Simulation summary

| Formula | Case | Method | Remark | ΔG° at 25 °C [kJ/mol] |
|---|---|---|---|---|
| aqueous conversion of [Sc(NH2O)(H2O)5]²⁺ (distorted pentagonal bipyramidal, singlet, ligand bound by 1 O on N and 1 amine N) to [Sc(NH2OH)(OH)(H2O)4]²⁺ (octahedral, singlet, ligand bound by 1 O on N, protonated at amine N) | balanced by liquid water; ligand, in any protonation state: hydroxylamine | PBE0-D3(BJ)/SMD//B3LYP-D4 with no outer waters | not checked against measurements | 13.0 |
| the aqueous conversion of [Bi(NH3)3(H2O)5]³⁺ (dodecahedral, singlet) to [Bi(NH3)3(H2O)3]³⁺ (octahedral, singlet) | balanced by liquid water | ωB97M-V/SMD//B3LYP-D4 with 12 explicit outer waters and a learned potential's vibrations | not checked against measurements; unsure by about 10 kJ/mol | 7.0 |
| aqueous conversion of [Pt(CH2N5)2(H2O)2] (square planar, singlet, ligand bound by 2 ring N) to [Pt(CH2N5)(CH3N5)(OH)(H2O)] (square planar, singlet, ligand bound by 2 ring N, protonated at ring N) | balanced by liquid water; ligand, in any protonation state: 5-aminotetrazolate | ωB97M-V/SMD//B3LYP-D4 with no outer waters | not checked against measurements | -4.5 |
| aqueous conversion of [TiO(C2H6O2)(H2O)3]²⁺ (distorted octahedral, singlet, ligand bound by 2 alcohol OH, protonated at coordinated alcohol O ×2) to [Ti(C2H5O2)(OH)(H2O)4]²⁺ (octahedral, singlet, ligand bound by 1 alcohol O, protonated at alcohol O) | balanced by liquid water; ligand, in any protonation state: ethylene glycol | r2SCAN-D4/SMD//B3LYP-D4 with no outer waters | not checked against measurements | -12.0 |
| aqueous conversion of [WOF3(OH)(H2O)]⁻ (distorted octahedral, doublet) to [WOF3(OH)]⁻ (trigonal bipyramidal, doublet) | atom balance closed with H2O(liq) | r2SCAN-D4/SMD//B3LYP-D4 with no outer waters | not checked against measurements | 3.8 |
| aqueous conversion of [Sn(C2O4)(OH)]⁻ (distorted trigonal pyramidal, singlet, ligand bound by 2 carboxyl O) to [Sn(C2O4)(OH)(H2O)]⁻ (seesaw, singlet, ligand bound by 2 carboxyl O) | balanced by liquid water; ligand, in any protonation state: oxalate | LC-ωPBE-D3(BJ)/SMD//B3LYP-D4 with no outer waters | not checked against measurements | 10.6 |
| aqueous conversion of [Ce(HPO4)(H2PO4)(H2O)4] (distorted pentagonal bipyramidal, doublet, ligand bound by 3 phosphoryl O, protonated at phosphoryl O ×3) to [Ce(HPO4)(H2PO4)(H2O)7] (tricapped trigonal prismatic, doublet, ligand bound by 2 phosphoryl O, protonated at phosphoryl O ×3) | balanced by liquid water; ligand, in any protonation state: phosphate | r2SCAN-D4/SMD//B3LYP-D4 with no outer waters | not checked against measurements; Ce's f orbital was held fixed, which can move it by several kJ/mol | 10.6 |
| the aqueous conversion of [TaO(C6H5O7)(OH)2]²⁻ (distorted octahedral, singlet, ligand bound by 1 alcohol O and 2 carboxyl O, protonated at carboxyl O) to [Ta(C6H4O7)(OH)3(H2O)]²⁻ (pentagonal bipyramidal, singlet, ligand bound by 1 alcohol O and 2 carboxyl O) | balanced by liquid water; ligand, in any protonation state: citrate | ωB97M-V/SMD//B3LYP-D4 with no outer waters | not checked against measurements | 27.8 |